First-principles data

Calculations on Os3Ge7 (Im-3m) with DFT (PBE) yield a magnetic moment of 0.00 μB per atom.
With DFT (PBE), we obtain for Rb3VS4 (I-43m) a magnetic moment of 0.00 μB per atom.
With r2SCAN+rVV10, we obtain for YAuS2 (R-3m) a V/N of 20.7 Å³/atom.
Calculations on CsPd2Se2 (R-3m) with HSEsol yield a V/N of 27.9 Å³/atom.
Calculations on Sc2Pt4InAl (P4/mmm) with DFT (PBE) yield a V/N of 17.1 Å³/atom.
With PBEsol's bands and phonons, by Fröhlich's formula, we obtain for potassium tetrafluoropalladate(II) (K2PdF4) (P4/mmm) a dimensionless Fröhlich electron–phonon coupling for the carrier type with the stronger coupling of 8.4.
With DD-r2SCANH, we obtain for KNaAl2S4 (I-4) a difference between the lowest direct and fundamental band gaps (E_dir − Eg) in DD-r2SCANH of 0.01 eV.
Calculations on silver tetrachloroaurate (AgAuCl4) (I4/mcm) with DFT (PBE) yield an enthalpy of formation of -0.36 eV atom⁻¹.
With r2SCANh, we obtain for Li3BiS4 (I-42m) a computed band-gap energy of 2.00 eV.
Calculations on CsFeO2 (I-42d) with HSE06 hybrid DFT yield a V/N of 18.6 Å³/atom.
With r2SCAN meta-GGA, we obtain for KPdRhF6 (R3) a magnetic moment of 0.22 μB per atom.
Calculations on α-manganous sulfide (Fm-3m) with r2SCAN+rVV10 yield a magnetic moment of 0.00 μB per atom.
Calculations on the (211) face of CsCl-type RhGa with r2SCAN meta-GGA yield a workfunction of 4.52 eV.
Calculations on In2HfI6 (P-31m) with DFT-LDA yield a computed minimum direct band gap of 1.03 eV.
With DFT (PBE), we obtain for Ba3Mn2Sb2F4 (I4/mmm) a computed minimum direct band gap of 0.76 eV.
Calculations on CuBS2 (P-4m2) with r2SCAN meta-GGA yield a density of 4.08 g/cc and an atomisation energy per atom of 4.35 eV atom⁻¹.